Computed values

When a surface F atom (bonded to Hf; 0.5 Å below the adsorbate-free surface's top heavy atom) beside intact adsorbed W(CO)6 on F-terminated m-HfO₂(1̄11) (18.3 F nm⁻²) (at a coverage of 0.76/nm²) is calculated with HSE06 ΔSCF on r2SCAN+rVV10 geometries (remark: its lab check passed, but had no case like this; the surface is metastable, as it has a lower form; a bond of the surface opens), the core-level F 1s binding energy (from the vacuum level of the adsorbate-free surface, calibrated to one measured line) is 691.08 eV.